* one cesium atom on an unsupported, defect-free monolayer of GaSe: RPBE on r2SCAN+rVV10 geometries (remark: not checked against measurements; may not be converged) barrier to pass through the sheet from where it lands 4.51 eV
* one N atom on free-standing monolayer h-BN, single B vacancy with 3 rim atoms replaced by O: r2SCAN+rVV10 (remark: r2SCAN+rVV10 missed the one such barrier measured; a trap on the path costs more to leave; the highest hop lies on one face, not in the crossing; the atom probably desorbs more easily than it passes; the top is a crossing of two spin states, not a saddle; changing places with one of the sheet's atoms may be far easier) barrier to pass through the sheet from where it lands 0.97 eV